With CCSD(T)//ωB97X-D3(BJ), we obtain for the gas-phase dissociative ionization e⁻ + NsBu2 → CH3CH2CH(CH3)N + CH3CHCH2CH3⁺ + 2 e⁻ (parent molecule: di-sec-butylaminyl radical) (remark: not checked against measurements) a thermochemical threshold energy at 0 K of 10.46 eV.